{"compound": "KSb2(PO4)(SO4)2", "space_group": "P-1", "system": "(001) surface, ending in O over S, 2 O, O and K, from the bulk band edges", "method": "HSE06", "valence band maximum below the vacuum level [eV]": 9.24}
{"compound": "AsBiCd₂O₆(010) surface", "space_group": "Cmc2₁, No. 36", "system": "terminated by 2 O over OAs, from the bulk band edges", "method": "HSE06", "valence band maximum below the vacuum level [eV]": 7.70}
{"compound": "ordered Mg₀.₅Zn₀.₅SnAs₂(001) surface", "space_group": "I4̄, No. 82", "system": "terminated by half a plane of As over ZnSn, from the bulk band edges", "method": "r2SCAN+rVV10", "valence band maximum below the vacuum level [eV]": 5.24}
{"compound": "CaCrF₇Sr(010) surface", "space_group": "Pnma, No. 62", "system": "terminated by F over F and SrCaCrF₃, from the bulk band edges", "method": "HSE06", "valence band maximum below the vacuum level [eV]": 8.50}
{"compound": "GaMo₄Se₄Te₄(100) surface", "space_group": "F4̄3m, No. 216", "system": "terminated by Te₂Se₂ over 2 Mo, from the bulk band edges", "method": "r2SCAN", "valence band maximum below the vacuum level [eV]": 5.19}
{"compound": "Ca₂N₃P(021) surface", "space_group": "Cmce, No. 64", "system": "terminated by Ca over N, Ca (out of CaN), N (out of CaN), P, N and Ca, from the bulk band edges", "method": "HSE06", "valence band maximum below the vacuum level [eV]": 3.05}
{"compound": "Cs4Zn3F10", "space_group": "Cmce", "system": "(001) surface, ending in half a plane of F over Zn, from the bulk band edges", "method": "HSE06", "valence band maximum below the vacuum level [eV]": 8.62}
{"compound": "keutschite (AgAsCu₂S₄)", "system": "(110)-oriented surface, terminated by S over 2 Cu, from the bulk band edges", "method": "HSE06", "valence band maximum below the vacuum level [eV]": 6.26}
{"compound": "CrF₆Zn(011̄2) surface", "space_group": "R3̄, No. 148", "system": "terminated by F over 2 F, from the bulk band edges", "method": "HSE06", "valence band maximum below the vacuum level [eV]": 10.55}
{"compound": "filled skutterudite P₁₂Ru₄Th(110) surface", "system": "terminated by half a plane of P over Ru₂P₂, from the bulk band edges", "method": "r2SCAN", "valence band maximum below the vacuum level [eV]": 4.47}
{"compound": "CdGaSbSe", "space_group": "R3m", "system": "(01-18) surface, ending in Se over CdGaSb, from the bulk band edges", "method": "r2SCAN+rVV10", "valence band maximum below the vacuum level [eV]": 5.12}
{"compound": "Gd₂O₁₅W₄(011) surface", "space_group": "P2₁/c, No. 14", "system": "terminated by O over 2 O, from the bulk band edges", "method": "r2SCAN", "valence band maximum below the vacuum level [eV]": 8.16}
{"compound": "Bi₄O₇(100) surface", "space_group": "P1̄, No. 2", "system": "terminated by half a plane of Bi₂O₂ over BiO₂, from the bulk band edges", "method": "r2SCAN", "valence band maximum below the vacuum level [eV]": 5.00}
{"compound": "MoO₁₂Y₆(213̄4) surface", "space_group": "R3̄, No. 148", "system": "terminated by MoO12Y6 over MoO12Y6, from the bulk band edges", "method": "HSE06", "valence band maximum below the vacuum level [eV]": 6.37}
{"compound": "calcium-ferrite-type CaCr₂O₄(100) surface", "system": "terminated by Ca over O, from the bulk band edges", "method": "HSE06", "valence band maximum below the vacuum level [eV]": 4.67}
{"compound": "BrNd₃S₈Si₂(201̄) surface", "space_group": "C2/c, No. 15", "system": "terminated by S over S, S and S, from the bulk band edges", "method": "r2SCAN", "remark": "4f levels left out", "valence band maximum below the vacuum level [eV]": 6.79}
{"compound": "CuBS2", "space_group": "P21", "system": "(10-1) surface, ending in Cu over S, from the bulk band edges", "method": "r2SCAN", "valence band maximum below the vacuum level [eV]": 5.46}
{"compound": "ordered Mg₀.₅Zn₀.₅Te(110) surface", "space_group": "I4̄2d, No. 122", "system": "terminated by Te over MgZn, from the bulk band edges", "method": "r2SCAN+rVV10", "valence band maximum below the vacuum level [eV]": 5.75}
{"compound": "HfPt₄Sb₄Ti₂(101) surface", "space_group": "I4̄2m, No. 121", "system": "terminated by half a plane of Sb over Pt, from the bulk band edges", "method": "r2SCAN", "valence band maximum below the vacuum level [eV]": 4.89}
{"compound": "Tl4Ta2S11", "space_group": "P-1", "system": "(001) surface, ending in Tl over S, from the bulk band edges", "method": "HSE06", "valence band maximum below the vacuum level [eV]": 5.45}
{"compound": "CaB2O(OH)6·2H2O", "space_group": "P-1", "system": "(100) surface, ending in H over O, from the bulk band edges", "method": "r2SCAN+rVV10", "valence band maximum below the vacuum level [eV]": 6.94}
{"compound": "Al₂As₄Ca₃(101̄) surface", "space_group": "C2/c, No. 15", "system": "terminated by Al over CaAs, from the bulk band edges", "method": "HSE06", "valence band maximum below the vacuum level [eV]": 4.17}
{"compound": "Cl₃CuRb(001) surface", "space_group": "C2/c, No. 15", "system": "terminated by Cl over Rb, from the bulk band edges", "method": "r2SCAN", "valence band maximum below the vacuum level [eV]": 6.09}
{"compound": "AuCdCsS₂(241) surface", "space_group": "Cmme, No. 67", "system": "terminated by S over Cs, from the bulk band edges", "method": "r2SCAN+rVV10", "valence band maximum below the vacuum level [eV]": 4.79}
{"compound": "AsBePSi(110) surface", "space_group": "I2₁2₁2₁, No. 24", "system": "terminated by BeSiAs₂ over BeSiP₂, from the bulk band edges", "method": "r2SCAN", "valence band maximum below the vacuum level [eV]": 5.53}
{"compound": "MoN₂(101̄2) surface", "space_group": "P6̄m2, No. 187", "system": "terminated by N over MoN, from the bulk band edges", "method": "r2SCAN", "valence band maximum below the vacuum level [eV]": 5.26}
{"compound": "hocartite (Ag₂FeS₄Sn)", "system": "(110)-oriented surface, terminated by FeSnS₂ over Ag₂S₂, from the bulk band edges", "method": "HSE06", "valence band maximum below the vacuum level [eV]": 7.14}
{"compound": "MgAgAs-type AuErSn(110) surface", "system": "terminated by AuErSn over AuErSn, from the bulk band edges", "method": "HSE06", "remark": "4f levels left out", "valence band maximum below the vacuum level [eV]": 4.06}
{"compound": "Ba2SnF8", "space_group": "C2/m", "system": "(110) surface, ending in F over Ba, from the bulk band edges", "method": "r2SCAN", "valence band maximum below the vacuum level [eV]": 7.42}
{"compound": "CCsN₃O₆(001) surface", "space_group": "P2₁/c, No. 14", "system": "terminated by O (out of NO) over N (out of NO), O, NO, O, CsC, O, N, 2 O, N, O, CsC, O, NO, O, NO, NO and O, from the bulk band edges", "method": "r2SCAN", "valence band maximum below the vacuum level [eV]": 7.03}
{"compound": "Gd2S3-type Y2O3", "space_group": "Pnma", "system": "(100) surface, ending in O over 2 O, from the bulk band edges", "method": "r2SCAN", "valence band maximum below the vacuum level [eV]": 6.40}
{"compound": "ordered CuBSe₀.₅S₁.₅(201̄) surface", "space_group": "C2, No. 5", "system": "terminated by S over B, from the bulk band edges", "method": "r2SCAN", "valence band maximum below the vacuum level [eV]": 5.53}